When Mo in place of one Ru atom in the top plane of the Al/Ru-terminated RuAl(110) surface is calculated with r2SCAN+rVV10 on rescaled rev-vdW-DF2 geometries (remark: the same calculation in rev-vdW-DF2 missed its lab check on pure metals; the slab may have a lower magnetic state), the substitution energy (Mo taken from solid Mo, Ru returned to solid Ru) is 0.70 eV and the segregation energy (from the like site 4.2 Å deep, negative if this site is favored) is -0.43 eV.

When the second transition state in the aqueous cleavage of the Si-H bond of SiH(SiH3)2-H (a cluster model of silicon) by HF (6 further explicit waters, etchant at 1 mol/L, associative path; at this point: Si-H breaks and H transfer) is calculated with ωB97M-V/SMD//B3LYP-D4, the Si-H Wiberg bond order (bond to the leaving group) is 0.35, the intrinsic atomic orbital charge on the central Si is 0.57 e and the intrinsic atomic orbital charge on the leaving H is -0.28 e.

We ran HSE06 ΔSCF on r2SCAN+rVV10 geometries on an O atom (bonded to H and C, and to Si of the surface) of intact adsorbed EtOH on bare Si0.5Ge0.5(100), with buckled dimers (p(2×2)) (coverage 0.82 per nm²) (remark: one random arrangement of the alloy) and found that its core-level O 1s binding energy (from the vacuum level of the adsorbate-free surface, calibrated to one measured line) is 539.56 eV.

We ran r²SCAN on the $\mathrm{N_{P}}$–$\mathrm{O_{P}}$ pair in gallium phosphide (charge -1, C1 symmetry, local vibrational mode: the 3rd highest of 5) (remark: the cell may be too small) and found that its harmonic wavenumber is 486 cm-1, its harmonic wavenumber (64-site cell, one k-point) is 483 cm-1 and its harmonic wavenumber (¹⁵N in place of ¹⁴N at the defect's N) is 471 cm-1.

When nitrogen trapped by the titanium vacancy in Ti$_{2}$AlC in #194 (N coordinated by 2 Al and 2 Ti, one Al atom displaced from its own site onto the Ti sublattice) is calculated with r²SCAN (remark: rough, from a coarse k-mesh), the relaxation volume is -4.1 Å³.

When the F-for-O substitution in amorphous In-Ga oxide with 1 In to every 1 Ga (on a threefold-coordinated O site with Ga (1.88, 1.90 Å) and In (2.18 Å) neighbors in the pristine host) is calculated with DD-PBE0 (remark: a learned potential made the glass; not checked against measurements; one site in one model; one of its charges may have a lower form; a lower form exists; may include the glass's own relaxation; it settled at another place or with other bonds), the transition level below conduction band (+1/-1) is -0.58 eV.

When the gas-phase protolysis Ru(CH3)Cp(CO)2 + CH3CH2OH → Ru(CH3CH2O)Cp(CO)2 + CH4 is calculated with ωB97X-D3(BJ), the activation entropy at 298 K and 1 bar (from separated reactants, singlet path) is -166.6 J/(mol K) and the zero-point contribution to the activation enthalpy (from separated reactants, singlet path) is -11.8 kJ/mol.

When Ca-substituted wurtzite ZnO (25% cation-site substitution) ((0001) epitaxial film, 0% biaxial strain, alloy modeled by one Zn$_{36}$Ca$_{12}$O$_{48}$ SQS, polarization reversal of 48 formula units along the lowest path found without constraints) is calculated with r2SCAN+rVV10, the volume per cation site (at the transition state) is 26.03 Å³, the c/a ratio (at the transition state) is 1.570 and the theoretical band gap (at the transition state) is 1.86 eV.

When P on Si's site next to Ti on Hf's site in HfSiO4 in I41/amd (charge 0, spin 1/2, about C2v symmetry, nucleus: Ti with 8 O at 2.08 to 2.63 Å, part of the defect and with the most spin) is calculated with HSE06 (remark: transition-metal guests' couplings missed their lab check; much of the isotropic part may be the PAW potential's error; the orbital term is left out, and may be large), the isotropic ⁴⁷Ti hyperfine coupling a is 49.3 MHz.

We ran r²SCAN on vacancy-assisted Ca migration in niobium in #229 (substitutional on the Nb site, paired with V_Nb) and found that its Bader charge of Ca (at the transition state) is 1.12 e, its magnetic moment of Ca (at the transition state) is 0 μB, its relaxation volume (at the transition state) is 1.6 Å³ and its shortest Ca-Nb distance (at the transition state) is 2.96 Å.

When the band of the rock of CH3 bonded to Si (mixed with the antisymmetric Si-C stretch of CH3 bonded to Si; the 3rd highest in wavenumber of 3 such; 2 modes per cell) at the reacting site before the step O-SiMe3* + AlMe3 → O-AlMe2* + SiMe4 (earlier: SiMe3(NMe2) binds at O-H and loses NMe2 as HNMe2) on (101) surface of α-cristobalite SiO$_{2}$ with 4.9 Q³ silanols/nm² (slab model with a cell area of 1.6 nm²) is calculated with r2SCAN+rVV10 (remark: such values missed their lab check in r2SCAN+rVV10; less sure, as it couples to atoms that were held), the harmonic wavenumber (intensity-weighted mean) is 666 cm-1 and the harmonic wavenumber with D in place of H is 502 cm-1.

When Mg impurity in tantalum nitride in #187 (element-rich limits at μ$_{i}$ = μ$_{i}$(pure element) or where a vacancy formation energy reaches zero, other compounds neglected) is calculated with RPBE on r2SCAN geometries (remark: not checked against measurements), the equilibrium activation energy of diffusion as an interstitial, from its most stable site (Ta-rich) is 10.33 eV and the equilibrium activation energy of diffusion as an interstitial, from its most stable site (N-rich) is 12.22 eV.